Computed values

crystal, space group, case, functional, result
Mo2Cu, "I4/mmm, tetragonal", lattice parameters set to Mo2Al values, PBEsol, resistivity–mean free path product in the basal plane 6.802 10⁻¹⁶ Ω m²; product of resistivity and electron mean free path along the c direction 10.36 10⁻¹⁶ Ω m²
YScAg2, "P4/mmm, tetragonal", -, r²SCAN+D3(BJ), resistivity–mean free path product in the basal plane 11.30 10⁻¹⁶ Ω m²; product of resistivity and electron mean free path along the c direction 14.16 10⁻¹⁶ Ω m²
Ir5In, "P-62m, hexagonal", -, PBEsol, resistivity–mean free path product in the basal plane 13.35 10⁻¹⁶ Ω m²; product of resistivity and electron mean free path along the c direction 9.963 10⁻¹⁶ Ω m²; Poisson's ratio (Hill) 0.304; polycrystalline longitudinal elastic wave velocity vl 4.631 km s⁻¹; aggregate shear-wave velocity VS 2.458 km s⁻¹; elastic Debye temperature θD 331.4 K
VRuGe, "P-6m2, hexagonal", lattice parameters set to NbRuGe values, PBEsol, resistivity–mean free path product in the basal plane 13.64 10⁻¹⁶ Ω m²; product of resistivity and electron mean free path along the c direction 6.127 10⁻¹⁶ Ω m²
CoCuIn3, "P3m1, trigonal", -, PBEsol, resistivity–mean free path product in the basal plane 13.83 10⁻¹⁶ Ω m²; product of resistivity and electron mean free path along the c direction 24.33 10⁻¹⁶ Ω m²; Poisson's ratio (Hill) 0.296; polycrystalline longitudinal elastic wave velocity vl 4.375 km s⁻¹; aggregate shear-wave velocity VS 2.357 km s⁻¹; elastic Debye temperature θD 300.1 K
Ru2Ni, "I4/mmm, tetragonal", -, r²SCAN+rVV10, resistivity–mean free path product in the basal plane 4.165 10⁻¹⁶ Ω m²; product of resistivity and electron mean free path along the c direction 7.801 10⁻¹⁶ Ω m²
Ru3GeSi2, "P4/mmm, tetragonal", -, PBEsol, resistivity–mean free path product in the basal plane 15.34 10⁻¹⁶ Ω m²; product of resistivity and electron mean free path along the c direction 16.96 10⁻¹⁶ Ω m²; Poisson's ratio (Hill) 0.324; polycrystalline longitudinal elastic wave velocity vl 6.542 km s⁻¹; aggregate shear-wave velocity VS 3.340 km s⁻¹; elastic Debye temperature θD 477.4 K
NbVMo2, P4/mmm, -, r²SCAN, resistivity–mean free path product in the basal plane 6.468 10⁻¹⁶ Ω m²; product of resistivity and electron mean free path along the c direction 6.261 10⁻¹⁶ Ω m²
AgIr2Sn2, P-3m1, -, PBEsol, resistivity–mean free path product in the basal plane 8.714 10⁻¹⁶ Ω m²; product of resistivity and electron mean free path along the c direction 21.49 10⁻¹⁶ Ω m²; Poisson's ratio (Hill) 0.388; polycrystalline longitudinal elastic wave velocity vl 4.018 km s⁻¹; aggregate shear-wave velocity VS 1.717 km s⁻¹; elastic Debye temperature θD 217.7 K
HfIrRh2, P4/mmm, -, PBEsol, resistivity–mean free path product in the basal plane 8.036 10⁻¹⁶ Ω m²; product of resistivity and electron mean free path along the c direction 6.640 10⁻¹⁶ Ω m²; Poisson's ratio (Hill) 0.269; polycrystalline longitudinal elastic wave velocity vl 5.349 km s⁻¹; aggregate shear-wave velocity VS 3.007 km s⁻¹; elastic Debye temperature θD 405.1 K
CuPt-type PdAg, -, -, r²SCAN+D3(BJ)-ATM, resistivity–mean free path product in the basal plane 8.169 10⁻¹⁶ Ω m²; product of resistivity and electron mean free path along the c direction 13.44 10⁻¹⁶ Ω m²
RuPt2Zn, I-4m2, -, r²SCAN, resistivity–mean free path product in the basal plane 15.54 10⁻¹⁶ Ω m²; product of resistivity and electron mean free path along the c direction 19.85 10⁻¹⁶ Ω m²
MgScAu2, P4/mmm, -, r²SCAN, resistivity–mean free path product in the basal plane 10.61 10⁻¹⁶ Ω m²; product of resistivity and electron mean free path along the c direction 8.033 10⁻¹⁶ Ω m²; total-energy difference E − E_Fm-3m 30.58 meV atom⁻¹
MgTaN2, P4/mmm, -, r²SCAN, resistivity–mean free path product in the basal plane 10.77 10⁻¹⁶ Ω m²; product of resistivity and electron mean free path along the c direction 11.70 10⁻¹⁶ Ω m²
La2NiInC, P4/mmm, -, PBEsol, resistivity–mean free path product in the basal plane 21.45 10⁻¹⁶ Ω m²; product of resistivity and electron mean free path along the c direction 10.01 10⁻¹⁶ Ω m²; Poisson's ratio (Hill) 0.330; polycrystalline longitudinal elastic wave velocity vl 4.258 km s⁻¹; aggregate shear-wave velocity VS 2.146 km s⁻¹; elastic Debye temperature θD 256.9 K
SrYRu2Si2, "P4mm, tetragonal", -, PBEsol, resistivity–mean free path product in the basal plane 22.06 10⁻¹⁶ Ω m²; product of resistivity and electron mean free path along the c direction 16.89 10⁻¹⁶ Ω m²; Poisson's ratio (Hill) 0.214; polycrystalline longitudinal elastic wave velocity vl 4.529 km s⁻¹; aggregate shear-wave velocity VS 2.732 km s⁻¹; elastic Debye temperature θD 327.3 K